Simulation summary

Q: What does PBEsol ΔSCF on r2SCAN+rVV10 geometries give for a surface Pt atom (bonded to 9 Pt, and to Cl and Ta of the adsorbate; 0.2 Å above the adsorbate-free surface's top heavy atom) beside the adsorbed product of the step TaCl5 → TaCl4* + Cl* on Pt(111) (clean surface) (surface coverage 0.94 nm⁻²) (remark: its lab check passed, but had no case like this; the program warned about the relaxation's electronic state; the product may have lower forms)?
A: The Pt 4f7/2 binding energy (referenced to the Fermi level, calibrated to one measured line) is 71.11 eV and the Pt 4f7/2 binding energy shift relative to the substrate peak is 0.05 eV.